{"compound": "orthorhombic Ge4 S5", "space_group": "Immm, orthorhombic", "method": "r2SCAN+rVV10, from the Fermi surface", "mean plasma frequency [eV]": 3.74}